orthorhombic Y2RuPdGa4 intermetallic [Amm2, No. 38] was studied in DFT-r2SCAN, where its width of hyperbolic range equals 0.00 eV and its mean interband ε2 from 800 to 2500 nm equals 33.
Within DFT-r2SCAN, orthorhombic SrZn2 intermetallic [Imma, No. 74] is found to have a width of hyperbolic range of 0.00 eV and a mean interband ε2 from 800 to 2500 nm of 38.
Within DFT-r2SCAN, tetragonal Mg8Pd intermetallic [I4/mmm, No. 139] is found to have a width of hyperbolic range of 0.00 eV and a mean interband ε2 from 800 to 2500 nm of 54.
orthorhombic FeNi4 intermetallic [Immm, No. 71] was studied in DFT-r2SCAN, where its width of hyperbolic range equals 0.00 eV and its mean interband ε2 from 800 to 2500 nm equals 36.
tetragonal CaYMgAg intermetallic [P4mm, No. 99] was studied in DFT-r2SCAN, where its width of hyperbolic range equals 0.00 eV and its mean interband ε2 from 800 to 2500 nm equals 33.
CaLaPtAg [Amm2] was studied in DFT-r2SCAN, where its width of hyperbolic range equals 0.00 eV and its mean interband ε2 from 800 to 2500 nm equals 31.
tetragonal Mg4IrGa intermetallic [I4/mcm, No. 140] was studied in DFT-r2SCAN, where its width of hyperbolic range equals 0.00 eV and its mean interband ε2 from 800 to 2500 nm equals 34.
orthorhombic Y2AgZn3 intermetallic [Fmmm, No. 69] was studied in DFT-r2SCAN, where its width of hyperbolic range equals 0.00 eV and its mean interband ε2 from 800 to 2500 nm equals 32.
Within DFT-r2SCAN, tetragonal Pd5In2Bi intermetallic [I4/mmm, No. 139] is found to have a width of hyperbolic range of 0.00 eV and a mean interband ε2 from 800 to 2500 nm of 38.
tetragonal Sc5Pd2Bi intermetallic [I4/mcm, No. 140] was studied in DFT-r2SCAN, where its width of hyperbolic range equals 0.00 eV and its mean interband ε2 from 800 to 2500 nm equals 39.
Within DFT-r2SCAN, tetragonal ScMg3In4 intermetallic [I4/mmm, No. 139] is found to have a width of hyperbolic range of 0.00 eV and a mean interband ε2 from 800 to 2500 nm of 51.
tetragonal yttrium bismuth oxide Y2BiO2 [I4/mmm, No. 139] was studied in DFT-r2SCAN, where its width of hyperbolic range equals 1.96 eV and its mean interband ε2 from 800 to 2500 nm equals 1.4.
tetragonal Zr3Au2 intermetallic [P4/mmm, No. 123] was studied in DFT-r2SCAN, where its width of hyperbolic range equals 0.00 eV and its mean interband ε2 from 800 to 2500 nm equals 47.
La5RuGa2 [Pbam] was studied in DFT-r2SCAN, where its width of hyperbolic range equals 0.00 eV and its mean interband ε2 from 800 to 2500 nm equals 42.
Within DFT-r2SCAN, tetragonal Ni4CuZn5 intermetallic [P4/mmm, No. 123] is found to have a width of hyperbolic range of 0.00 eV and a mean interband ε2 from 800 to 2500 nm of 24.
Within DFT-r2SCAN, Sr3Pt3Zn2 [Cmcm] is found to have a width of hyperbolic range of 0.00 eV and a mean interband ε2 from 800 to 2500 nm of 35.